Simulation summary

According to LAK on r2SCAN geometries, a Ga atom (bonded to 4 O; 3.87 Å from the defect) at an O vacancy holding two H (charge +2; as one H on metal and a hydroxyl; the missing O was bonded to 2 In, 1 Ga and 1 Zn; nearest metals Ga at 1.9 Å, Zn at 2.1 Å, In at 2.3 Å, In at 2.5 Å and Zn at 3.3 Å) in InGaZnO4 quenched into the amorphous state at 3 K ps⁻¹ (remark: such values missed their lab check; a learned potential made the glass) has a ⁷¹Ga NMR quadrupolar coupling parameter C_Q of -17.8 MHz.